Simulation summary

InGa4Al [C2/m], (110) surface, 11.8 Å film | GGA-PBEsol (remark: doubtful) | DOS within ~0.2 eV of E_F: 0.378 states/eV per atom
ordered Ga0.75Al0.25Sb [I222], In-for-Ga substitution (site 2 of 2), 1 of 9 replaced | GGA-PBEsol | DOS within ~0.4 eV of E_F: 0.391 states/eV per atom
MgSnSb2 [I-42d], Ga substituting for Sn, 1 in 10 | HSE (remark: doubtful: the k-mesh, or the interpolation on it, may be too coarse) | computed largest E_g near the Fermi energy: 1.003 eV
ordered In2SSe1.5Te0.5, neutral missing Se atom (site 2 of 3) in a sheet, supercell of 20 atoms | PBEsol+D3(BJ) (remark: doubtful) | electron affinity: 5.3 eV
Nb3Au2, thin (110)-oriented layer, thickness ≈ 10 Å, Ta substituted for the outermost Nb | HSE | work function φ: 4.9 eV
MnMo5Ru2C4N4 [P-3m1], large pair separation | r²SCAN (remark: doubtful: the cells may differ in a second way, such as a distortion that only some of them made, so their differences needn't come from the stated change) | pairwise interaction energy ΔE_int (positive = repulsive): 0.213 eV
(10-10)-oriented Zr3Ni4Si2 surface [P-62m], 16.3 Å thick | PET-OMat-S (machine-learned potential) | E_surf: 2.0 J/m2
BeAg2SiTeSe3 [P1] | HSE | median energy of optical transitions: 5.921 eV | alloy formation enthalpy from the I-4 parent compounds BeAg2SiTe4 and BeAg2SiSe4: 10.35 meV/atom
ordered Cd0.25Zn0.75S0.5Te0.5 [P-4m2] | HSE | computed largest E_g near the Fermi energy: 1.838 eV | computed energy separation between the highest filled and lowest empty states: 1.838 eV
ordered Mg0.5Cd1.5SnO4 [Pm] | HSE | alloy formation enthalpy from the Pbam parent compounds Cd2SnO4 and Mg2SnO4: 19.56 meV/atom
AgSbS2 [Pnma] | PET-MAD-S 1.6 (machine-learned potential) | bulk modulus K: 34 GPa
Rb2RhCo2S4 [Fmmm], Pd-for-Co substitution, 1 of 8 replaced | HSE | computed largest E_g near the Fermi energy: 1.489 eV | computed energy separation between the highest filled and lowest empty states: 1.489 eV | net spin magnetization integrated over the cell: 11 μB | highest spin magnetic moment among all atomic sites: 1.256 μB